crystal; symmetry; functional; remark; highest optical phonon frequency at Γ [cm-1]
rhombohedral ordered SrS0.25Se0.75; R-3m, rhombohedral; GGA-PBEsol; without LO-TO splitting; 237